Relaxed structures from a DFT study of interstitial F in amorphous Ga-Zn oxide (Ga:Zn = 1:2)

They can include metastable forms and reference structures, such as a clean host or a free molecule. Learned potentials proposed many of the starting structures, and made any amorphous part.

A periodic cell (FGa24O84Zn48, charge -1), relaxed in r2SCAN:
157
Lattice="12.67 0 0 0 12.67 0 0 0 12.67" pbc="T T T"
Ga 0.489 9.109 0.107
Zn 3.409 10.626 0.123
O 6.886 11.718 0.271
O 6.743 7.956 0.371
O 11.79 10.295 0.59
Zn 5.862 0.589 0.689
O 4.111 12.308 0.788
Zn 7.213 6.179 0.906
O 11.959 0.965 1.073
Zn 8.856 3.829 1.056
Zn 10.138 9.28 1.078
Zn 7.113 9.962 1.113
Ga 10.097 0.713 1.15
Zn 1.074 6.026 1.243
Ga 10.367 6.263 1.333
Zn 4.378 5.711 1.488
O 1.181 7.99 1.49
O 8.941 2.052 1.633
Zn 12.098 11.749 1.889
O 2.953 10.189 1.978
O 8.775 5.574 2.066
O 11.999 5.67 2.147
O 2.68 5.383 2.181
O 6.158 1.197 2.477
O 5.927 6.205 2.508
O 10.532 7.853 2.537
F 8.659 9.697 2.532
Zn 4.461 11.288 2.522
O 10.24 12.138 2.499
O 5.922 9.977 2.69
Ga 2.219 8.821 2.841
Ga 7.73 1.889 3.049
Zn 5.671 8.06 3.192
O 0.634 11.468 3.271
Zn 12.218 7.457 3.392
Zn 7.421 5.312 3.487
Zn 12.054 4.437 3.639
O 3.716 8.068 3.694
Zn 4.895 1.653 3.824
Ga 2.776 4.589 3.787
Zn 2.007 12.564 3.831
O 7.206 3.44 3.869
Zn 9.233 8.256 3.887
O 3.877 12.545 3.894
O 3.691 3.07 4.126
O 0.828 8.752 4.107
Zn 6.948 10.258 4.32
Ga 9.899 12.021 4.303
O 8.601 0.956 4.356
O 1.098 3.991 4.434
O 10.537 3.785 4.526
O 7.335 8.212 4.484
Ga 0.079 10.391 4.656
O 10.934 10.361 4.709
O 12.07 6.282 5.033
O 8.518 11.033 5.122
Zn 10.187 2.1 5.225
O 1.32 0.951 5.282
O 8.16 5.643 5.312
O 2.963 5.69 5.314
Zn 2.245 2.551 5.398
Ga 3.667 7.454 5.403
O 10.852 0.371 5.565
Zn 10.108 5.337 5.553
Zn 4.449 12.143 5.725
O 5.621 1.197 5.759
Zn 7.535 3.765 5.756
Zn 1.003 5.443 5.815
O 5.384 6.854 5.816
O 9.8 8.089 5.808
O 5.694 10.705 5.755
Zn 7.598 0.837 6.011
Ga 7.221 7.141 6.026
Ga 9.58 9.907 6.168
O 1.007 10.918 6.162
Zn 11.551 7.516 6.47
Zn 4.715 5.222 6.622
O 8.771 2.558 6.687
O 2.726 8.128 6.781
Ga 1.462 12.632 6.81
O 5.979 3.819 6.916
Ga 4.915 2.212 7.131
O 3.18 2.808 7.08
O 3.265 12.492 7.206
Ga 6.609 10.802 7.315
O 10.658 5.8 7.404
Zn 1.648 9.58 7.367
O 8.007 9.567 7.41
Zn 11.171 12.46 7.352
O 10.574 10.603 7.58
O 7.545 12.407 7.561
O 0.004 8.404 7.739
O 0.965 5.172 7.755
O 7.487 6.719 7.821
O 0.238 0.277 8.137
Zn 2.197 6.859 8.102
O 3.72 5.604 8.181
Ga 9.671 2.671 8.312
O 11.457 3.132 8.351
Zn 2.572 3.982 8.425
Ga 11.923 4.897 8.443
Zn 9.316 6.561 8.518
Ga 11.522 9.462 8.694
O 5.459 10.697 8.723
O 10.04 0.885 8.761
O 5.682 1.989 8.796
Zn 6.748 3.653 8.795
Zn 3.755 11.647 8.874
Ga 8.624 9.478 9.143
O 2.293 10.293 9.099
Ga 8.467 12.658 9.11
O 10.108 8.314 9.261
Zn 12.231 1.511 9.471
O 8.579 3.587 9.453
Ga 6.798 6.704 9.571
O 5.931 4.946 9.977
O 5.129 7.363 10.022
O 8.915 11.078 9.984
O 11.787 5.67 10.111
Ga 4.073 5.753 10.055
O 2.453 7.076 10.051
O 7.313 8.666 10.12
Zn 5.501 9.429 10.081
O 11.975 10.299 10.187
Zn 1.025 11.223 10.243
O 3.036 4.168 10.279
O 8.5 6.373 10.348
O 4.088 0.054 10.446
Ga 5.653 1.021 10.352
O 7.389 0.412 10.541
Zn 2.675 8.943 10.527
Zn 0.912 6.38 10.896
Zn 10.875 7.347 10.919
O 0.076 0.029 11.026
O 12.532 2.677 11.029
Zn 8.751 4.629 11.115
Zn 11.207 11.426 11.52
O 12.588 7.827 11.643
O 4.322 9.328 11.626
Zn 2.013 3.57 11.719
Zn 11.808 4.322 11.667
Zn 5.684 3.977 11.764
Zn 8.276 8.138 11.78
Ga 8.254 11.641 11.752
O 5.331 2.043 11.93
O 1.734 10.124 11.866
Zn 3.468 0.868 12.101
Zn 5.099 7.607 12.073
O 9.81 12.592 12.188
Ga 0.3 1.351 12.275
O 0.906 5.032 12.3
O 4.552 5.704 12.263
O 8.754 9.926 12.489
O 2.011 1.916 12.649
O 7.371 4.49 12.584
O 10.205 4.686 12.581
O 9.952 7.475 12.637

A periodic cell (FGa24O84Zn48, charge -1), relaxed in HSE06:
157
Lattice="12.67 0 0 0 12.67 0 0 0 12.67" pbc="T T T"
Ga 0.492 9.105 0.109
Zn 3.419 10.607 0.12
O 6.894 11.713 0.268
O 6.748 7.944 0.363
O 11.8 10.29 0.599
Zn 5.867 0.58 0.695
O 4.117 12.296 0.782
Zn 7.208 6.167 0.909
Zn 8.862 3.825 1.038
O 11.962 0.969 1.068
Zn 10.145 9.27 1.07
Zn 7.119 9.964 1.119
Ga 10.103 0.72 1.159
Zn 1.072 6.016 1.251
Ga 10.361 6.26 1.333
Zn 4.378 5.691 1.497
O 1.183 7.983 1.485
O 8.95 2.056 1.645
Zn 12.101 11.756 1.896
O 2.968 10.16 1.969
O 8.776 5.565 2.058
O 11.991 5.667 2.144
O 2.68 5.364 2.183
O 6.163 1.215 2.472
O 5.928 6.202 2.508
O 10.52 7.844 2.537
F 8.667 9.702 2.531
Zn 4.449 11.278 2.524
O 10.254 12.158 2.511
O 5.926 9.973 2.696
Ga 2.215 8.812 2.836
Ga 7.733 1.89 3.052
Zn 5.665 8.058 3.198
O 0.654 11.467 3.263
Zn 12.206 7.457 3.394
Zn 7.429 5.304 3.482
Zn 12.05 4.424 3.63
O 3.706 8.058 3.696
Zn 4.89 1.641 3.821
Ga 2.763 4.572 3.784
Zn 1.997 12.594 3.834
O 7.212 3.438 3.87
Zn 9.232 8.274 3.896
O 3.871 12.537 3.895
O 3.672 3.053 4.108
O 0.82 8.76 4.09
Zn 6.943 10.252 4.336
Ga 9.908 12.024 4.31
O 8.592 0.953 4.359
O 1.091 3.986 4.433
O 10.541 3.79 4.533
O 7.328 8.209 4.493
Ga 0.091 10.4 4.649
O 10.951 10.379 4.72
O 12.071 6.288 5.036
O 8.53 11.026 5.115
Zn 10.166 2.104 5.224
O 1.319 0.957 5.293
O 8.159 5.646 5.311
O 2.959 5.676 5.302
Zn 2.244 2.554 5.408
Ga 3.656 7.438 5.398
O 10.847 0.382 5.564
Zn 10.113 5.342 5.554
Zn 4.446 12.145 5.727
O 5.615 1.202 5.763
Zn 7.531 3.769 5.755
Zn 0.997 5.436 5.809
O 5.371 6.845 5.813
O 9.812 8.112 5.806
O 5.701 10.717 5.768
Zn 7.591 0.836 6.017
Ga 7.202 7.128 6.018
Ga 9.586 9.92 6.176
O 1.02 10.92 6.153
Zn 11.554 7.523 6.471
Zn 4.702 5.209 6.613
O 8.768 2.564 6.69
O 2.705 8.11 6.766
Ga 1.461 12.629 6.812
O 5.976 3.817 6.915
Ga 4.918 2.213 7.136
O 3.188 2.813 7.083
O 3.259 12.491 7.206
Ga 6.612 10.807 7.325
O 10.659 5.808 7.407
Zn 1.647 9.577 7.364
O 8.016 9.587 7.421
Zn 11.166 12.475 7.351
O 10.575 10.616 7.584
O 7.542 12.41 7.57
O 12.661 8.428 7.74
O 0.958 5.169 7.751
O 7.481 6.739 7.812
O 0.235 0.294 8.126
Zn 2.209 6.85 8.106
O 3.723 5.596 8.18
Ga 9.665 2.672 8.314
O 11.444 3.143 8.361
Zn 2.569 3.983 8.429
Ga 11.919 4.902 8.441
Zn 9.311 6.59 8.503
Ga 11.514 9.477 8.698
O 5.454 10.69 8.719
O 10.026 0.89 8.762
O 5.679 1.985 8.796
Zn 6.742 3.646 8.797
Zn 3.755 11.647 8.874
Ga 8.623 9.486 9.15
O 2.29 10.294 9.098
Ga 8.461 12.661 9.117
O 10.107 8.328 9.265
Zn 12.231 1.513 9.474
O 8.573 3.576 9.453
Ga 6.801 6.7 9.563
O 5.932 4.946 9.973
Ga 4.08 5.747 10.046
O 2.46 7.071 10.049
O 5.138 7.352 10.016
O 8.902 11.084 9.99
O 11.794 5.671 10.105
O 7.318 8.662 10.116
Zn 5.51 9.42 10.074
O 11.963 10.311 10.188
O 3.039 4.172 10.282
O 8.499 6.373 10.332
Zn 1.02 11.207 10.26
O 4.084 0.068 10.439
Ga 5.65 1.022 10.352
O 7.383 0.412 10.542
Zn 2.678 8.943 10.521
Zn 0.914 6.386 10.898
Zn 10.884 7.345 10.919
O 0.083 0.032 11.034
O 12.539 2.675 11.034
Zn 8.746 4.633 11.106
Zn 11.219 11.435 11.539
O 12.596 7.841 11.631
O 4.325 9.316 11.612
Zn 2.011 3.577 11.722
Zn 11.815 4.325 11.661
Zn 5.684 3.978 11.765
Zn 8.275 8.144 11.782
Ga 8.262 11.643 11.759
O 5.333 2.039 11.929
O 1.735 10.116 11.869
Zn 3.483 0.874 12.11
Zn 5.109 7.599 12.06
O 9.809 12.593 12.204
Ga 0.308 1.353 12.275
O 0.907 5.038 12.298
O 4.564 5.699 12.276
O 8.76 9.927 12.489
O 2.015 1.917 12.645
O 7.375 4.483 12.576
O 10.207 4.682 12.57
O 9.956 7.467 12.633
